Computed values

- rhombohedral InGa2S2 (R3m): LDA N(E) within ~0.2 eV of EF 0.267 states/eV per atom
- tetragonal Ta3MoW4 (P4/mmm): LDA N(E) within ~0.2 eV of EF 0.461 states/eV per atom
- monoclinic WAs2 (C2/m), under biaxial strain of +0.5% in the (001) plane: optB86b-vdW N(E) within ~0.2 eV of EF 0.401 states/eV per atom
- Ni6InSn (P-6m2): r2SCAN N(E) within ~0.2 eV of EF 1.033 states/eV per atom
- orthorhombic RhIrNi2Al4 (Pmm2): AM05 N(E) within ~0.2 eV of EF 0.400 states/eV per atom
- tetragonal V2PtGa (P4/mmm): PBEsol N(E) within ~0.2 eV of EF 1.011 states/eV per atom, average band velocity magnitude at EF 3.201 10⁵ m/s, Hill shear modulus 56.51 GPa, E_VRH 155.7 GPa, elastic stiffness c11 240.2 GPa, elastic stiffness c12 215.3 GPa
- TiPtAuLi (I-4m2): r2SCAN N(E) within ~0.2 eV of EF 0.634 states/eV per atom, average band velocity magnitude at EF 5.353 10⁵ m/s, intraband plasma frequency ωp (isotropic average) 5.688 eV, intraband plasma frequency ωp (E ∥ ab) 5.691 eV, Drude plasma energy ħω_p along the c axis 5.681 eV, orientationally averaged ρλ figure of merit 8.374 10⁻¹⁶ Ω m²
- orthorhombic CoNiAgIr (Pmm2), uniaxially strained by +1% along [010]: HSE06 N(E) within ~0.2 eV of EF 0.333 states/eV per atom, spin polarisation of the electronic states near the Fermi level -16.08 %, maximum atom-resolved spin moment 2.351 μ_B, elastic strain energy 1.063 meV atom⁻¹, uniaxial normal stress (compression negative) 2.458 GPa
- hexagonal IrGa2 (P-62m): PBEsol N(E) within ~0.2 eV of EF 0.325 states/eV per atom
- linzhiite (FeSi2), under biaxial strain of -1.6% in the (001) plane: r2SCAN N(E) within ~0.2 eV of EF 0.357 states/eV per atom, average band velocity magnitude at EF 2.777 10⁵ m/s, elastic strain energy 8.370 meV atom⁻¹, average in-plane stress (tensile positive) -7.101 GPa
- trigonal In4NAs3 (P3m1), at 1.5 GPa: AM05 N(E) within ~0.2 eV of EF 0.095 states/eV per atom
- orthorhombic HfNbMo (Imma): vdW-DF-C09 N(E) within ~0.2 eV of EF 1.011 states/eV per atom